Calculated properties

## Sr2ZrRuO6 (I4/m, no. 87), -3% (001) biaxial strain
r2SCAN+rVV10 results
magnetic moment per atom: 0.20 μB/atom

## FePtNi2 (Pmmm, no. 47), -2.4% (001) biaxial strain
LDA results
distance from Pt to its farthest first-shell neighbor: 2.656 Å
out-of-plane strain normal to (001): 2.644 %

## ZrHf2MoSi8 (C222)
WC results
density of states N(E) averaged over approximately E_F ± 0.4 eV: 0.309 states/eV per atom

## Pb2ZrTiO6 (R3m, no. 160)
MACE-MPA-0+D3(BJ) (machine-learned potential) results
energy per atom referenced to the I4mm structure: -1.04 meV/atom

## Co3NiSi4 (R3)
PET-OMAD-S (machine-learned potential) results
mean atomic volume: 10.6 Å3/atom

## Ca3Ag3As2P (P-6, no. 174)
PBEsol results
ΔE vs. P-62m order: -4.957 meV/atom

## TeSe3 (P4/mmm, no. 123), uniaxial strain ε = +0.8% along [001]
PBEsol results
mean atomic volume: 24.2 Å3/atom

## ScB5N6 (P3m1, no. 156), constrained to the AlB5N6 lattice
r2SCAN+D3(BJ)-ATM+SOC results
remark: doubtful
density of states N(E) averaged over approximately E_F ± 0.4 eV: 0.100 states/eV per atom